{"compound": "BaCoO3 (barium cobaltite)", "space_group": "R-3m, rhombohedral", "system": "neutral Vac_{Ba} defect (19-fold site), 30-atom host supercell", "method": "GGA-PBEsol", "density of states N(E) averaged over approximately E_F ± 0.4 eV [states/eV per atom]": 0.603, "electron spin polarization in an energy window around E_F [%]": -67.30, "total magnetic moment per cell [Bohr magnetons]": 8, "largest atomic spin magnetic moment [Bohr magnetons]": 1.002}
{"compound": "MgZn5O6", "space_group": "C2/m, monoclinic", "method": "HSE", "theoretical VBM–CBM gap [eV]": 3.11}
{"compound": "NiBi (nickel bismuthide)", "space_group": "Cmcm, orthorhombic", "system": "(100) surface plane, 9.2 Å thin film", "method": "MS-PBEl", "remark": "doubtful", "density of states N(E) averaged over approximately E_F ± 0.2 eV [states/eV per atom]": 0.595}
{"compound": "CaPt2ZnSi", "space_group": "P4/nmm, tetragonal", "system": "neutral Zn_{i} defect, 30-atom cell, chemical potentials of the pure elements", "method": "r2SCAN+SOC", "remark": "doubtful: it includes the strain energy of another functional's geometry", "formation energy E_f [eV]": 1.87}
{"compound": "WRu2Zn(110)", "space_group": "Fm-3m, cubic", "system": "8.6 Å thin film", "method": "r²SCAN", "density of states N(E) averaged over approximately E_F ± 0.2 eV [states/eV per atom]": 0.579}
{"compound": "Sc3In2Al3N8", "space_group": "P2/m, monoclinic", "system": "neutral N_{i} defect, 32-atom host supercell", "method": "r2SCAN+rVV10", "total magnetic moment per cell [Bohr magnetons]": 1, "largest atomic spin magnetic moment [Bohr magnetons]": 0.218}
{"compound": "HfPd5Cu2(100)", "space_group": "I4/mmm, tetragonal", "system": "8.0 Å thin film", "method": "r²SCAN", "density of states N(E) averaged over approximately E_F ± 0.2 eV [states/eV per atom]": 0.220}
{"compound": "MnTeMoO6", "system": "S substituting for O (3-fold site) in a sheet, 1 in 24", "method": "GGA-PBEsol", "remark": "not the ground state", "lattice constant a [Å]": 5.079, "b lattice parameter [Å]": 5.364, "out-of-plane distance between the outermost atoms [Å]": 7.795, "mean distance between the dopant and its 3 nearest neighbours [Å]": 2.370, "per-atom area change ΔA/A_0 [%]": 1.988}
{"compound": "MoRu2Ni", "system": "film, in (100) orientation,, ~8 Å thick ({11-20} of the parent hexagonal lattice)", "method": "optB88-vdW", "E_vac − E_F [eV]": 4.67}
{"compound": "Y3GaSe6", "space_group": "Cmc21, orthorhombic", "method": "MACE-MPA-0 (machine-learned potential)", "incompressibility [GPa]": 49}
{"compound": "Cs3As2Cl9", "space_group": "P-3m1", "system": "K substituting for Cs (site 2 of 2), 11.1% K", "method": "HSE", "theoretical largest E_g near the Fermi energy [eV]": 3.435, "theoretical occupied-unoccupied gap [eV]": 3.435}
{"compound": "Sc3PdNi2", "space_group": "P4/mmm, tetragonal", "method": "HSE", "density of states N(E) averaged over approximately E_F ± 0.2 eV [states/eV per atom]": 0.505}
{"compound": "Ti3NbC2N2", "space_group": "R3m, rhombohedral", "method": "GGA-PBEsol", "density of states N(E) averaged over approximately E_F ± 0.4 eV [states/eV per atom]": 0.362}
{"compound": "TiMoC", "space_group": "R3m, rhombohedral", "method": "PET-OMat-S (machine-learned potential)", "remark": "doubtful: the cell is unstable against strain in DFT", "incompressibility [GPa]": 204}
{"compound": "Nb6AsPS12", "space_group": "Pm, monoclinic", "method": "r²SCAN", "volume [Å³ per atom]": 18.6}
{"compound": "TaFe4Zn", "space_group": "F-43m", "system": "Sc substituting for Ta, 1 in 4", "method": "r²SCAN", "lattice constant a [Å]": 6.774, "mean distance between the dopant and its 16 nearest neighbours [Å]": 2.862, "relative change in volume per atom [%]": 1.797}